{"compound": "Rh_5 on TiN(111) whose next N layer is fully replaced by O", "system": "unreacted with the surface", "method": "PBEsol", "remark": "the same calculation in r2SCAN+rVV10 missed its lab check; rests on an intact structure that is metastable against reacting with the surface; the program warned about an electronic state; an idealized termination", "energy of the heaped or upright form less the flat-lying form [eV]": -1.66}
{"compound": "Cu(100)-supported Pt2 cluster", "system": "unreacted with the surface", "method": "RPBE", "remark": "the same calculation in r2SCAN+rVV10 missed its lab check", "energy of the heaped or upright form less the flat-lying form [eV]": 2.21}
{"compound": "a 6-atom Bi cluster on Ru(0001), with a quarter layer of O in hcp hollows (2×2)", "system": "unreacted with the surface", "method": "RPBE", "remark": "the same calculation in r2SCAN+rVV10 missed its lab check; a larger cell may hold a lower, longer shape; the flat form isn't level", "energy of the heaped or upright form less the flat-lying form [eV]": -0.11}
{"compound": "Zn_3 cluster on the clean α-Al2O3(0001) surface", "system": "unreacted with the surface", "method": "r2SCAN+rVV10", "remark": "this method missed its lab check; the flat form isn't level", "energy of the heaped or upright form less the flat-lying form [eV]": 0.22}
{"compound": "a 4-atom Mo cluster on bare β-Si3N4(0001)", "system": "unreacted with the surface", "method": "rev-vdW-DF2", "remark": "the same calculation in r2SCAN+rVV10 missed its lab check; an atom lies within the surface; the surface is metastable, as it has a lower form; the flat form isn't level", "energy of the heaped or upright form less the flat-lying form [eV]": -0.83}
{"compound": "Nb2 cluster adsorbed on monolayer MoS2", "system": "unreacted with the surface", "method": "rev-vdW-DF2", "remark": "the same calculation in r2SCAN+rVV10 missed its lab check; the heaped form may be barely stable, or a saddle", "energy of the heaped or upright form less the flat-lying form [eV]": 1.82}
{"compound": "Cu3 adsorbed on CH3-terminated α-cristobalite SiO2(101) (4.9 Si-CH3/nm²)", "system": "unreacted with the surface", "method": "PBEsol", "remark": "the same calculation in r2SCAN+rVV10 missed its lab check; the flat form isn't level", "energy of the heaped or upright form less the flat-lying form [eV]": -0.20}
{"compound": "Cu ad-cluster of 4 atoms on Si(111) with full H termination, one H to each top Si atom", "system": "unreacted with the surface", "method": "r2SCAN+rVV10", "remark": "this method missed its lab check; rests on an intact structure that is metastable against reacting with the surface", "energy of the heaped or upright form less the flat-lying form [eV]": 0.21}
{"compound": "Ni3 on θ-TaN(0001) terminated by a full NH layer in place of the next N", "system": "unreacted with the surface", "method": "RPBE", "remark": "the same calculation in r2SCAN+rVV10 missed its lab check; a much lower form may have been missed; rests on an intact structure that is metastable against reacting with the surface; an idealized termination", "energy of the heaped or upright form less the flat-lying form [eV]": -1.39}
{"compound": "Ta5 cluster adsorbed on monolayer WS2", "system": "unreacted with the surface", "method": "PBEsol", "remark": "the same calculation in r2SCAN+rVV10 missed its lab check; the flat form isn't level", "energy of the heaped or upright form less the flat-lying form [eV]": -2.05}